Simulation summary

Within PBE+U, Cs₂LiCr₃F₁₂ (space group R3̄m) is found to have an enthalpy of formation of -3.13 eV/atom.

TeSiO₄ (space group Cmmm) was studied in DFT-PBEsol, where its enthalpy of formation equals -1.57 eV/atom.

AgNaO (space group P4/mmm) was studied in DFT-PBEsol, where its enthalpy of formation equals -0.73 eV/atom.

Within revPBE, WAlN₂ (space group P3m1) (remark: doubtful: it includes the strain energy of another functional's geometry) is found to have an enthalpy of formation of -0.41 eV/atom.

LiCdAsO₄ (space group I4̄) was studied in DFT-PBEsol (remark: doubtful: it includes the strain energy of another functional's geometry), where its enthalpy of formation equals -1.47 eV/atom.

Within PET-OMat-S (machine-learned potential), Na₂CaNI (space group P4/mmm) is found to have an enthalpy of formation of -0.65 eV/atom.

MgCd₃Zn₂Te₆ (space group P3m1) was studied in DFT (LDA) (remark: doubtful: it includes the strain energy of another functional's geometry), where its enthalpy of formation equals -0.42 eV/atom.

Within MACE-MPA-0 (machine-learned potential), Pb₂SnTiO₆ (space group Imm2) is found to have an enthalpy of formation of -1.99 eV/atom.

TaNbN₂ (space group P3m1) was studied in DFT (LDA), where its enthalpy of formation equals -1.10 eV/atom.

W₄S₅Te₃ (space group P3m1) was studied in DFT (LDA) (remark: doubtful: it includes the strain energy of another functional's geometry), where its enthalpy of formation equals -0.62 eV/atom.

Within DFT-PBEsol, GeSi₄C₅ (space group P3m1) (remark: doubtful: it includes the strain energy of another functional's geometry) is found to have an enthalpy of formation of -0.13 eV/atom.

Na6PBi (space group P-6m2) was studied in r2SCAN+D3(BJ) (remark: doubtful: it includes the strain energy of another functional's geometry), where its enthalpy of formation equals -0.48 eV/atom.